Simulation summary

| compound | symmetry | method | electron effective mass m* [m_0] |
|---|---|---|---|
| tetragonal Ca$_{4}$CsP$_{2}$As | P4/mmm | HSE06 hybrid DFT | 0.37 |